Compound, Symmetry, System, Theory, Remark, Defect formation energy [eV]
AgAu2PdBa6, R3, "neutral V_Au (next to 1 Ag and 6 Ba), relative to the pure elements, supercell of 30 atoms", HSE06, doubtful: it includes the strain energy of another functional's geometry, 1.41
Zn4SSe3, Cm, "neutral S-on-Se antisite (site 2 of 3), 32-atom cell, from the pure elements", LDA, doubtful: it includes the strain energy of another functional's geometry, -0.32
AuPt9Nb2, P4/mmm, "neutral V_Pt (site 4 of 4), relative to the pure elements, supercell of 24 atoms", HSE06, doubtful: it includes the strain energy of another functional's geometry, 1.82
Pd3Pt4Ru, I4/mmm, "neutral V_Pd (next to 8 Pt and 4 Ru), relative to the pure elements, supercell of 32 atoms", PBEsol, -, 1.13